crystal; symmetry; case; theory; remark; ω_max(Γ) [cm-1]
HfZr2; P6/mmm; -1% biaxial strain in the (0001) plane; SevenNet-l3i5 (machine-learned potential); without LO-TO splitting; 162
Cl4Zr; I-42m, No. 121; external pressure of 8 GPa; HSE06+D3; without LO-TO splitting; 441
In2S2Se; Immm, No. 71; at the lattice parameters of Sc2S2Se; PBEsol; without LO-TO splitting; 384
BaC4N4PbS4; C2, No. 5; -; HSE06; without LO-TO splitting; 2146
PdTeO3; P21/m; +0.5% biaxial strain in the (001) plane; rVV10; without LO-TO splitting; 621
Li2CdSnS3Se; Cm; -; HSE06; without LO-TO splitting; 361
Bi3PS2; Immm, No. 71; -; LDA; without LO-TO splitting; 228
NV2Zn; P6_3/mmc, No. 194; -; PBEsol; without LO-TO splitting; 672
MgZnS2; I-42d; at 1 GPa; r2SCAN; without LO-TO splitting; 364
AuCMnSc2; P4/mmm, No. 123; external pressure of 4 GPa; HSE06; "not the ground state; without LO-TO splitting"; 674
Ge3RhSr; I4mm, No. 107; external pressure of 5 GPa; HSE12; without LO-TO splitting; 267
Ag2CsF6Rh; R-3, No. 148; uniaxial strain ∥ [11-20]: -0.8%; PBEsol; without LO-TO splitting; 499